Computed values

Boltzmann equation in the hybrid HSE06, with Sn's mass set to 63.5 run on AsCrO6Sn (space group P42nm, tetragonal), temperature: 300, mass of: Sn, mass: 63.5 (remark: without scattering by spins) finished: b-axis lattice thermal conductivity κ_lat at 300 K with mass substitution on one element (HSE06, phonon BTE) = 31.14 W m-1 K-1, lattice thermal conductivity along the c axis at 300 K (BTE, HSE06) with the atomic mass of one element altered = 42.28 W m-1 K-1
Boltzmann equation in the hybrid HSE06, with Cr's mass set to 300 run on orthorhombic CrVO4 (space group Cmcm), temperature: 300, grain: 50, mass of: Cr, mass: 300.0 (remark: without scattering by spins) finished: b-axis lattice thermal conductivity κ_lat at 300 K with mass substitution on one element (HSE06, phonon BTE) = 22.32 W m-1 K-1, lattice thermal conductivity along the c axis at 300 K (BTE, HSE06) with the atomic mass of one element altered = 28.78 W m-1 K-1, HSE06 mean phonon thermal conductivity κph from the Boltzmann transport equation for 50 nm grains at 300 K with the mass of one atomic species altered = 6.47 W m-1 K-1
Boltzmann equation in the hybrid HSE06, with Ge's mass set to 28.1 run on spinel GeNi2O4, temperature: 300, mass of: Ge, mass: 28.1 (remark: without scattering by spins) finished: b-axis lattice thermal conductivity κ_lat at 300 K with mass substitution on one element (HSE06, phonon BTE) = 30.52 W m-1 K-1, lattice thermal conductivity along the c axis at 300 K (BTE, HSE06) with the atomic mass of one element altered = 30.52 W m-1 K-1
Boltzmann equation in the hybrid HSE06, with O's mass set to 40 run on OV (space group Pmmn, orthorhombic), temperature: 300, mass of: O, mass: 40.0 (remark: without scattering by spins) finished: b-axis lattice thermal conductivity κ_lat at 300 K with mass substitution on one element (HSE06, phonon BTE) = 65.29 W m-1 K-1, lattice thermal conductivity along the c axis at 300 K (BTE, HSE06) with the atomic mass of one element altered = 56.87 W m-1 K-1
Boltzmann equation in the hybrid HSE06, with Ge's mass set to 45 run on Ge3Sc4 (space group I-43d, cubic), temperature: 300, mass of: Ge, mass: 45.0 (remark: without scattering by electrons; metallic, and in good metals electrons carry most of the heat; the lattice part leaves out scattering by electrons, so may be too high) finished: b-axis lattice thermal conductivity κ_lat at 300 K with mass substitution on one element (HSE06, phonon BTE) = 6.85 W m-1 K-1, lattice thermal conductivity along the c axis at 300 K (BTE, HSE06) with the atomic mass of one element altered = 6.85 W m-1 K-1
Boltzmann equation in the hybrid HSE06, with Cu's mass set to 300 run on CuTe3Y4 (space group Cmmm, orthorhombic), temperature: 300, mass of: Cu, mass: 300.0 (remark: without scattering by electrons; metallic, and in good metals electrons carry most of the heat; the lattice part leaves out scattering by electrons, so may be too high) finished: b-axis lattice thermal conductivity κ_lat at 300 K with mass substitution on one element (HSE06, phonon BTE) = 5.33 W m-1 K-1, lattice thermal conductivity along the c axis at 300 K (BTE, HSE06) with the atomic mass of one element altered = 6.45 W m-1 K-1
Boltzmann equation in the hybrid HSE06, with Sn's mass set to 28 run on Ba3Sn2 (space group P4/mbm), temperature: 300, mass of: Sn, mass: 28.0 (remark: without scattering by electrons; metallic, and in good metals electrons carry most of the heat; the lattice part leaves out scattering by electrons, so may be too high) finished: b-axis lattice thermal conductivity κ_lat at 300 K with mass substitution on one element (HSE06, phonon BTE) = 1.56 W m-1 K-1, lattice thermal conductivity along the c axis at 300 K (BTE, HSE06) with the atomic mass of one element altered = 1.62 W m-1 K-1
Boltzmann equation in the hybrid HSE06, with Lu's mass set to 45 run on Ga8Lu3Os3Sb (space group Pm-3m, cubic), temperature: 300, mass of: Lu, mass: 45.0 (remark: without scattering by electrons; metallic, and in good metals electrons carry most of the heat; the lattice part leaves out scattering by electrons, so may be too high) finished: b-axis lattice thermal conductivity κ_lat at 300 K with mass substitution on one element (HSE06, phonon BTE) = 3.43 W m-1 K-1, lattice thermal conductivity along the c axis at 300 K (BTE, HSE06) with the atomic mass of one element altered = 3.43 W m-1 K-1